First-principles data

surface-bound AlCl on the (0001) facet of ruthenium, periodic surface cell of 1.02 square nanometres by r²SCAN+rVV10//rev-vdW-DF2 (remark: not checked against measurements; lies above a mixture of thinner and denser layers in rev-vdW-DF2) => mean adsorption energy per adsorbate at 2.9 per nm² (negative values mean binding) -3.69 eV, mean adsorption energy per adsorbate at 3.9 per nm² (negative values mean binding) -3.82 eV, mean adsorption energy per adsorbate at 5.9 per nm² (negative values mean binding) -3.87 eV
α-quartz SiO₂, substitutional aluminum impurity at the silicon site paired with a substitutional nitrogen impurity at the oxygen site (Al_Si–N_O), charge +1, spin 1/2, about C1 symmetry, nucleus: Si with 3 O at 1.59 to 1.63 Å and 1 N at 1.82 Å, 1.82 Å from the atom with the most spin by PBEsol on HSE06 geometries (remark: the isotropic part lacks core polarization) => isotropic HFCC of ²⁹Si 15.4 MHz, anisotropic part b of the silicon-29 hyperfine interaction (where A∥ = a + 2b) -1.16 MHz
4H-SiC (P63mc), Mn on Si's site, 4H polytype, charge +1, spin 1, on the hexagonal site of Si, about C3v symmetry, nucleus: Mn with 4 C at 1.91 to 1.92 Å, part of the defect and with the most spin by DFT-HSE06 (remark: transition-metal guests' couplings missed their lab check; may be spin-contaminated; the orbital term is left out, and may be large) => manganese-55 hyperfine tensor eigenvalue closest to zero -65.3 MHz, ⁵⁵Mn A-tensor principal component (middle by magnitude) -67.4 MHz, largest-magnitude principal value of the ⁵⁵Mn hyperfine tensor -67.4 MHz, ⁵⁵Mn A_iso (core-polarisation contribution) -345 MHz
B on Ta's site in amorphous Ru50Ta50, mean over sites by DFT-r2SCAN (remark: a learned potential made the glass) => Bader charge on the B atom -0.57 e, volume of the Bader basin of B 10.2 Å3, local magnetic moment of B 0.0 μB, separation of the boron atom from its closest neighbor 2.13 angstrom
bond scission in Mo(CO)₂* to give Mo(CO)* and CO* on a β-Mo₂N(001) slab terminated by Mo and N atoms by harmonic transition-state theory on RPBE//rev-vdW-DF2 (remark: the saddle has no imaginary mode on a rigid slab) => lg(k_rev/s⁻¹) at 300 °C, site-normalised, unit coverages 9.5
gas-phase oxidative-addition pathway from Co(CO)₃ + N₂H₄ to Co(NH₂)₂(CO)₃ by CCSD(T)//ωB97X-D3(BJ) (remark: the same calculation in ωB97M-V missed its lab check on transition metals' reaction enthalpies; a large T1 diagnostic) => enthalpy of reaction at 298 K -104.3 kJ/mol
bare Si(100) in the p(2×2) buckled-dimer reconstruction, C atom (in CH3; bonded to 3 H, and to Si of the surface) of reacted ZnMe2 (split into CH3Zn (on Si) and CH3 (on Si)), coverage = 0.85/nm2 by HSE06 ΔSCF on r²SCAN+rVV10 geometries (remark: its lab check passed, but had no case like this; other products may be lower) => C 1s XPS peak position on a binding-energy scale zeroed at the adsorbate-free surface's vacuum level and calibrated with one measured line 289.19 eV
rock-salt MgO, substitutional fluorine impurity at the oxygen site paired with a hydrogen interstitial (F_O–Hᵢ), ground-state structure at each charge state q by DFT-HSE06 (remark: the pair may not be bound; not checked against measurements) => E(0/+2) - E_VBM 3.72 eV, pressure coefficient of the (+2/0) transition level relative to the valence band maximum 9 meV/GPa, pressure coefficient of the (+2/0) transition level relative to the conduction band, as depth below the CBM 56 meV/GPa
structurally distorted (100)-oriented cubic TaN with a bare surface, surface Ta atom (bonded to 5 N, and to S of the adsorbate; 0.6 Å below the adsorbate-free surface's top heavy atom; one of 2 alike) beside reacted H2S (split into SH (on Ta) and H (on Ta)), coverage = 0.65/nm2 by r²SCAN on r²SCAN+rVV10 geometries (remark: the thin slab distorts; the surface is metastable, as it has a lower form; other products may be lower) => ground-state partial charge on Ta from Bader analysis 1.79 e, net Bader charge of the core-ionized tantalum atom, core-hole charge included 1.31 e
180° domain wall on the (010) plane of Pca2_1 HfO₂, with the tetragonal pattern kept and the polar layers in register by LDA on r²SCAN+rVV10 geometries (remark: not checked against measurements) => domain wall energy 442.7 mJ/m², barrier for the whole wall to move one step, with oxygen staying in its cation tetrahedron 60.3 mJ/m²
Σ5(670)/(9-20)[001] asymmetric tilt GB in fcc Al by DFT-r2SCAN => shortest distance between two aluminum atoms 2.54 angstrom
AP-stacked bilayer SnSe₂ along the sliding path from AbC AcB to AbC BaC, +4% in-plane biaxial strain, sites labeled bottom to top, uppercase for anions and lowercase for cations by r²SCAN+rVV10 (remark: not checked against measurements) => EDW (shear wall, FK model) 0.756 eV/nm, FK-model line energy of a tensile stacking boundary 1.197 eV/nm, tensile domain wall width (Frenkel-Kontorova model) 4.46 nm
GaAl7N8 (Cm), La on Al's site, an ordered alloy, on the 2a site with 4 N neighbours at a mean 1.90 Å, with the pure elements as reservoirs by r²SCAN with HSE06 band edges (remark: not converged with the cell's size; not checked against measurements) => energy of defect formation with the Fermi level at the gap centre 3.29 eV, preferred defect charge q with the electron chemical potential at mid-gap 0.00 e
Sb-doped wurtzite GaN with Sb on 33.3% of cation sites, stress-free, Ga₃₂Sb₁₆N₄₈ SQS supercell, one configuration by DFT-r2SCAN (remark: not checked against measurements) => static k value perpendicular to the c-axis at fixed strain 15.76, static dielectric constant along c at fixed strain 24.08
α-Al₂O₃ (#167), substitutional magnesium impurity at the aluminum site paired with a hydrogen interstitial (Mg_Al–Hᵢ), +1 charge state, S = 1/2, symmetry close to C1 by PBEsol on HSE06 geometries (remark: this charge is never the stable one) => total spin population on the Al atoms -0.01 electrons, total spin population on the H atoms 0.00 electrons, total spin population on the Mg atoms 0.00 electrons, total spin population on the O atoms 1.01 electrons
2H-AlN, substitutional rhenium impurity at the aluminum site (Re_Al), ground-state structure at each charge state q by DD-r²SCAN (remark: not checked against measurements) => V_rel (q = +2, EF = VBM) 5.0 Å3, ΔV_rel (q = +2, EF = EC) 19.1 Å3, sensitivity of the defect formation energy to biaxial tensile strain in the (001) plane, charge state +2, electron chemical potential at the VBM 33 meV/%, ∂E_form/∂ε for [100] uniaxial loading with free lateral relaxation, tensile strain positive, charge +2, Fermi energy at the VBM 12 meV/%
a-In-Ga-O (cation ratio In:Ga = 2:1), O atom (bonded to 2 In and 1 Ga; 3.73 Å from the defect) at interstitial H (charge -1; as a hydroxyl; nearest metals Ga at 2.4 Å, In at 2.4 Å, Ga at 2.4 Å, In at 2.7 Å and Ga at 2.7 Å) by DFT-r2SCAN (remark: not checked against measurements; a learned potential made the glass; the structure isn't a minimum in HSE06; metals trap two of the electrons, and in HSE06 such forms are almost never as stable as charge +1; without the cell's charged background, about 0.2 eV higher per unit of positive charge; with the core hole its sign may differ) => O 1s XPS binding energy shift (initial-state approximation) referenced to the mean of all O sites in the defect-free film 0.11 eV, initial-state chemical shift of the O 1s XPS binding energy from the same atom's defect-free value 0.03 eV
unsupported 12-cation-layer (011) slab cleaved from ferroelectric o-ZrO₂ (Pca21), spontaneous polarization along c, (1×2) supercell, 1 O²⁻/76 Å² shifted from the − face to the + face by r²SCAN+rVV10 (remark: not checked against measurements) => interplanar spacing of cation planes 7 and 8, indexed from the surface the polarization points toward 1.784 angstrom, interplanar spacing of cation planes 8 and 9, indexed from the surface the polarization points toward 1.808 angstrom, interplanar spacing of cation planes 9 and 10, indexed from the surface the polarization points toward 1.770 angstrom, interplanar spacing of cation planes 10 and 11, indexed from the surface the polarization points toward 1.884 angstrom, interplanar spacing of cation planes 11 and 12, indexed from the surface the polarization points toward 1.619 angstrom
dissociative electron capture by gaseous AsOBr₃ to give AsOBr₂ + Br⁻ by PBE0-D3(BJ)//ωB97X-D3(BJ) (remark: not checked against measurements) => 0 K thermochemical threshold energy -1.07 eV
nitrided SiO₂/Si(110), Si dangling bond (backed by three Si, a centre of the Pb family) (charge 0; spin moment 1 μB; 1.0 Å into the Si from the interface; nearest its centre are Si at 0.0 Å, Si at 2.3 Å and Si at 2.3 Å) in a stack by PBEsol on HSE06 geometries (remark: atoms' shifts narrowly missed their lab check; one small model of the interface) => defect-induced O 1s core-level binding-energy shift without final-state effects, for an individual atom 3.7 Å from the defect centre 0.01 eV, defect-induced Si 2p core-level binding energy shift (initial-state approximation, mean of 5 atoms at 3.8 Å from the defect centre) 0.00 eV, defect-induced Si 2p core-level binding-energy shift without final-state effects, for an individual atom 3.9 Å from the defect centre -0.01 eV, defect-induced O 1s core-level binding-energy shift without final-state effects, for an individual atom 4.1 Å from the defect centre -0.01 eV, defect-induced O 1s core-level binding-energy shift without final-state effects, for an individual atom 4.2 Å from the defect centre -0.01 eV, defect-induced Si 2p core-level binding-energy shift without final-state effects, for an individual atom 4.3 Å from the defect centre -0.01 eV
a rearranged form of amorphous Si3N4 with NH2 and NH, after replacing 0.9 NH2 per nm² by Cl, 1.16 nm² cell by r²SCAN+rVV10 (remark: one patch of a glass that a learned potential made) => mean Bader charge before modification of surface Si bonded to 1 Cl of the added atoms 3.19 e, average Bader charge on surface Si atoms with 1 added Cl, after surface modification 3.15 e, dbb(Si–N), mean over intact back bonds, before modification, surface Si bonded to 1 added Cl 1.757 angstrom, mean Si–N back-bond length after modification, intact back bonds of surface Si bonded to 1 added Cl 1.741 angstrom
a shorted capacitor of tetragonal (P4mm) PbTiO3 (001) between Pt(001) electrodes, 17 cation planes thick, ending in TiO2, at -1% biaxial strain, fcc Pt strained to fit the film, abrupt single-domain model by TASK on r²SCAN+rVV10 geometries (remark: the same calculation in r2SCAN+rVV10 missed its lab check; includes any change in the interface's bonding) => n-type SBH difference between polarization states (away from minus toward the electrode) 0.10 eV
NH₂_ads + O_ads → NH_ads + OH_ads over IrSi(011) with Si termination (cell axes b < a < c) by optB88-vdW//rev-vdW-DF2 (remark: not checked against measurements) => reaction energy with each species adsorbed separately 0.10 eV
hcp Ru(0001) / C2/m CuAl(010) junction, stacking from bottom to top, 11:1 coincidence cell, strain ≤ 2.7%, close-packed rows rotated by 5° from one crystal to the next by DFT-PBEsol (remark: the same calculation in r2SCAN missed its lab check; an idealized interface; a lower structure may exist) => Ru/CuAl work of adhesion, Ru lower and CuAl upper 4.31 J m-2
gaseous Mg(thd), name: (2,2,6,6-tetramethyl-3,5-heptanedionato)magnesium by ωB97M-V//ωB97X-D3(BJ) (remark: not checked against measurements) => ionization energy without geometry relaxation 6.04 eV, AIE 5.74 eV, E(neutral) − E(anion) with both at the neutral equilibrium geometry 0.53 eV, adiabatic electron affinity Eea 0.73 eV, vertical detachment energy of the anion 0.90 eV
Si(CH₃)(OC(CH₃)(CHC(CH₃)(O))) on Mo(110) by rev-vdW-DF2 (remark: this method missed its lab check) => formation energy relative to CH₄(g), SiH₄(g), H₂O(g) and H₂(g) 1.63 eV
TiN/Al₀.₆₇Sc₀.₃₃N/TiN stack in short circuit ((0001)-oriented wurtzite film, Ti-terminated (111) electrodes), 8 cation planes thick, ordered alloy with zigzag chains of the rarer cation, at -1% biaxial strain, rock-salt TiN strained to fit the film, abrupt single-domain model by r²SCAN+rVV10 (remark: this method missed its lab check; the electrode is strained by up to 6.5%; includes any change in the interface's bonding) => n-type SBH difference between polarization states (away from minus toward the electrode) -1.11 eV, switching-induced shift of the electron injection barrier, extrapolated to a thick film (P away from minus toward the electrode) -1.03 eV, effective screening length of the metal–ferroelectric interface -0.040 angstrom
fluorinated monoclinic HfO2(-111), with 18.3 F per nm², reaction Hf* + 4 F* + 3 SiBr4(g) → Hf vacancy + HfFBr3(g) + 3 SiFBr3(g) at a top Hf atom (originally bonded to already come out onto the surface, 6.3 Å from its site, and has 6 F), in a rebuilt form of the surface, 1.31 nm² cell by HSE06-D3(BJ)//r²SCAN+rVV10 (remark: r2SCAN+rVV10 missed its lab check on which materials etch; the surface has many rebuilt forms, and lower ones may exist; the surface is metastable, as it has a lower form) => energy of the overall reaction per atom removed 1.75 eV
aluminum-doped HfO₂/SiO₂ on (001) silicon, Al atom (bonded to 4 O at 1.73 to 1.82 Å; 0.9 Å into the amorphous HfO2 from the SiO2/HfO2 interface nearest the channel's lower face) in a stack by PBEsol ΔSCF on HSE06 geometries (remark: atoms' shifts narrowly missed their lab check; one small model of the interface; a final state kept from drawing electrons into an empty level) => Al 2p core-level binding energy referenced to the Si VBM, calibrated against one measured line 75.97 eV
O_Si in CoSi₂(111) (Si termination, depth 4.5 Å), relaxed O position: off-site by rev-vdW-DF2 (remark: this method missed its lab check on pure metals; the thin clean slab is slightly more stable with its upper planes slid; in this small cell a structure with slid planes lies lower) => formation energy of substitutional O on the Si site relative to H₂O(g) − H₂(g) and Si(s) 2.68 eV
the reaction CH3CCHCCH3* → CH3CCHCCH2* + H* on Al-terminated θ-CuAl2(001) by rev-vdW-DF2 => C-H bond length in the transition state (breaking bond) 1.87 angstrom, ν‡ (magnitude of the imaginary frequency, fixed slab) 495 cm⁻¹, net adsorbate charge at the transition state from Bader analysis -2.34 e, ZPE correction to Ea,fwd -0.16 eV
lanthanum–gadolinium co-doped tetragonal ZrO₂ (P42/nmc), on 6.25% and 6.25% of cation sites respectively, with 3.12% of O sites vacant as compensation, stress-free, Zr₂₈La₂Gd₂O₆₂ SQS supercell, one configuration by r²SCAN+rVV10 => mass density ρ 6.245 g/cm^3, effective polar phonon frequency 240 cm⁻¹